First-principles data

transition-state theory with Eckart tunneling on r2SCAN-D4//ωB97X-D3(BJ) run on gas-phase reaction MoO2Cl2 + C6H5OH → MoO(OC6H5)(OH)Cl2, second reactant: a molecular model of a phenolic hydroxyl; surface modeled: an oxidised carbon mask, or a resist (remark: not checked against measurements) finished: log₁₀ of the second-order rate constant (cm³ molecule⁻¹ s⁻¹) in the infinite-pressure limit at 100 °C = -22.5, log₁₀ of the second-order rate constant (cm³ molecule⁻¹ s⁻¹) in the infinite-pressure limit at 200 °C = -21.2, log₁₀ of the second-order rate constant (cm³ molecule⁻¹ s⁻¹) in the infinite-pressure limit at 300 °C = -20.3, log₁₀ of the second-order rate constant (cm³ molecule⁻¹ s⁻¹) in the infinite-pressure limit at 400 °C = -19.6
B2GP-PLYP-D3(BJ)//ωB97X-D3(BJ) run on gas-phase dissociation CuCp(NMe3) → Cu(NMe3) + Cp (remark: not checked against measurements) finished: ΔE_diss(0 K) = 3.39 eV
DD-PBE0 on r2SCAN geometries run on Ru interstitial in a-Zr₂Al₂O₇, charge state 0, averaged over the lowest-energy site in each cell (remark: not checked against measurements; a learned potential made the glass) finished: E_sol (ref. free Ru atom) = -2.32 eV
transition-state theory on r2SCAN+rVV10 run on C₉₆H₅₄ model of a-C:H at 36 at% H, one NO molecule, at the bottleneck of a single glass model, 17-ring of C atoms, centered 1.46 Å from the nearest atom of the undeformed glass, closest gas–glass pair N–H at 1.98 Å (remark: not checked against measurements; the glass is a bond-switching model; the search can miss sites where the gas takes an electron or reacts; may hold only below about 10^5 Pa; a lower path may be missing; uncertain by an order of magnitude or more; a real film may be far more permeable) finished: log10 of that cell's dilute-gas permeability in mol/(m s Pa) at 25 °C = -40.0